First-principles data

[r2SCAN ΔSCF on r2SCAN+rVV10 geometries] hydroxyl-terminated wurtzite ZnO(0001) with bridging OH at a surface density of 5.6 nm⁻², surface Zn atom (bonded to 3 O, and to Cl of the adsorbate; 1.3 Å below the adsorbate-free surface's top heavy atom) beside reacted SiH2Cl2 (split into ClH2Si (on O) and Cl (on Zn)), θ = 0.92 nm⁻² (remark: its lab check passed, but had no case like this; the slab has an unscreened polarization field; the slab's own field lowers the top's lines by roughly 0.2 eV against the substrate's; other products may be lower): core-level Zn 2p3/2 binding-energy shift (relative to the substrate's own line) = 0.33 eV, initial-state part of the Zn 2p3/2 shift (relative to the substrate's own line) = 0.24 eV